When delta-ZrH2 in Fm-3m is calculated with DFT (PBEsol), the near-Fermi-level density of states (DOS, window half-width ≈ 0.2 eV) is 0.457 states/eV per atom and the avg. Fermi velocity v<sub>F</sub> is 2.613 10⁵ m/s.
We ran GFN1-xTB (tight binding) on BN in P-6m2 (started as WC type) and found that its near-Fermi-level density of states (DOS, window half-width ≈ 0.2 eV) is 0.332 states/eV per atom, its avg. Fermi velocity v<sub>F</sub> is 4.951 10⁵ m/s and its total energy with respect to the P-6m2 structure is 2370 meV/atom.
We ran optB88-vdW on NiPd in C2/m, monoclinic and found that its near-Fermi-level density of states (DOS, window half-width ≈ 0.2 eV) is 1.523 states/eV per atom, its degree of spin polarisation around E<sub>F</sub> is -70.40 % and its highest spin moment of any atom is 0.755 μB.
We ran AM05 on Co3NiSi4 in R3 (+1.2% uniaxial strain along [0001]) and found that its near-Fermi-level density of states (DOS, window half-width ≈ 0.2 eV) is 0.399 states/eV per atom, its strain energy per atom is 1.494 meV/atom and its uniaxial stress σ (positive in tension) is 3.788 GPa.
We ran DFT-LDA on ordered Ta<sub>0.5</sub>Nb<sub>0.5</sub>Ru<sub>3</sub> in P4/mmm, tetragonal (under biaxial strain of +1.6% in the (001) plane) and found that its near-Fermi-level density of states (DOS, window half-width ≈ 0.2 eV) is 1.143 states/eV per atom and its mean biaxial stress (tension positive) is 6.088 GPa.
We ran revTPSS on CSnZr<sub>2</sub> MAX phase and found that its near-Fermi-level density of states (DOS, window half-width ≈ 0.2 eV) is 0.398 states/eV per atom.
When CuO<sub>3</sub>Sr<sub>2</sub> in Immm, orthorhombic (+0.75% uniaxial deformation along [010]) is calculated with DFT (PBE), the near-Fermi-level density of states (DOS, window half-width ≈ 0.2 eV) is 0.121 states/eV per atom and the strain energy per atom is 0.325 meV/atom.
We ran DFT (PBEsol) on T′-La2CuO4 in I4/mmm (+2.4% uniaxial strain along [110]) (remark: doubtful) and found that its near-Fermi-level density of states (DOS, window half-width ≈ 0.2 eV) is 0.134 states/eV per atom and its uniaxial stress σ (positive in tension) is 5.965 GPa.
We ran DFT (PBE) on Al<sub>2</sub>CoCu in P4/mmm, tetragonal and found that its near-Fermi-level density of states (DOS, window half-width ≈ 0.2 eV) is 0.533 states/eV per atom, its avg. Fermi velocity v<sub>F</sub> is 4.538 10⁵ m/s, its degree of spin polarisation around E<sub>F</sub> is -10.93 % and its highest spin moment of any atom is 0.217 μB.
We ran SCAN on GaN in Fm-3m, cubic (at the lattice parameters of ScN) (remark: doubtful) and found that its near-Fermi-level density of states (DOS, window half-width ≈ 0.2 eV) is 0.054 states/eV per atom.
When AlFeNiRu in F-43m, cubic is calculated with r2SCAN meta-GGA, the near-Fermi-level density of states (DOS, window half-width ≈ 0.2 eV) is 0.520 states/eV per atom, the avg. Fermi velocity v<sub>F</sub> is 3.154 10⁵ m/s, the degree of spin polarisation around E<sub>F</sub> is -37.71 % and the highest spin moment of any atom is 3.184 μB.
We ran WC on ordered Hf<sub>0.5</sub>Ti<sub>0.5</sub>Si in P2<sub>1</sub>/m, monoclinic (under biaxial strain of -1.2% in the (001) plane) and found that its near-Fermi-level density of states (DOS, window half-width ≈ 0.2 eV) is 0.283 states/eV per atom.
We ran WC on N<sub>2</sub>SnTi in R-3m, rhombohedral (under 7.5 GPa) and found that its near-Fermi-level density of states (DOS, window half-width ≈ 0.2 eV) is 0.175 states/eV per atom and its avg. Fermi velocity v<sub>F</sub> is 2.878 10⁵ m/s.
We ran DFT (PBE) on a sheet of ZrSnTe4 (+1% biaxial strain in its plane) (remark: doubtful) and found that its near-Fermi-level density of states (DOS, window half-width ≈ 0.2 eV) is 0.353 states/eV per atom.
We ran PW91 on Hf<sub>3</sub>Ir in P6<sub>3</sub>/mmc, hexagonal (under 5 GPa) and found that its near-Fermi-level density of states (DOS, window half-width ≈ 0.2 eV) is 1.086 states/eV per atom.
When NiSi2 in Fm-3m is calculated with DFT (PBE), the near-Fermi-level density of states (DOS, window half-width ≈ 0.2 eV) is 0.304 states/eV per atom, the avg. Fermi velocity v<sub>F</sub> is 6.822 10⁵ m/s, the polycrystalline shear modulus in the Voigt-Reuss-Hill approximation is 47.33 GPa, the polycrystalline Young's modulus (Hill) is 128.0 GPa, the c<sub>11</sub> is 181.0 GPa and the c<sub>12</sub> is 126.8 GPa.